Calculated properties

| Formula | System | Functional | Remark | Stable net charge throughout the forbidden gap of the 4H polytype of SiC [e] |
|---|---|---|---|---|
| C dangling bond (backed by three C, a C on a Si site of the top layer) with As in place of the C near the interface of SiO2 on the polar faces of 4H-SiC (model 4) | depth 1.1 Å in the 4H-SiC, SiO2 on Si-face (0001), interface 1 | TASK | one site in one model; shallow levels aren't counted | 0.00 |